According to r2SCAN, a neutral Ta vacancy (V<sub>Ta</sub>) (site 3 of 3) in Ta<sub>3</sub>W<sub>2</sub>N<sub>5</sub> (Amm2, #38) (50-atom cell, chemical potentials of the pure elements) has a formation energy of 0.7 eV.